Simulation summary

With PET-MAD-S 1.6 (machine-learned potential), we obtain for In3Al2P5 in Cm an elastic Debye temperature of 351.8 K.
Calculations on PdNi2B in Cmcm with PET-OMat-S (machine-learned potential) yield an elastic Debye temperature of 379.4 K.
Calculations on AuV₂ in Fmmm, no. 69 with HSE06 yield an elastic Debye temperature of 325.8 K.
Calculations on ordered LiBa₀.₅Sr₀.₂₅Ca₀.₂₅Bi in C2/m, no. 12 with HSE06 yield an elastic Debye temperature of 212.4 K.
With MACE-MPA-0 (machine-learned potential), we obtain for SnSeO₅ in C2/c, no. 15 an elastic Debye temperature of 327.0 K.
With PET-MAD-S 1.6 (machine-learned potential), we obtain for CdMgBaPAs in Cmc2₁, no. 36 an elastic Debye temperature of 204.9 K.
With PBEsol, we obtain for ZnCuPt₂ in R-3m, no. 166 an elastic Debye temperature of 298.8 K.
Calculations on Sn₂PbK₂Se₄ in C2/m, no. 12 with PBEsol yield an elastic Debye temperature of 160.2 K.